According to r²SCAN+rVV10, the band of the antisymmetric deformation of CH3 bonded to O (6 modes per cell) at the reacting site after the step O-H* + Si(nPr)(OMe)3 → O-Si(OMe)3* + C3H8 on Q³ α-cristobalite SiO2(101) surface (4.9 SiOH nm⁻²) (1.6 nm² per periodic cell) (remark: not checked against measurements; the product may have lower forms) has an infrared intensity (per cell, field normal to the surface) of 14 km/mol.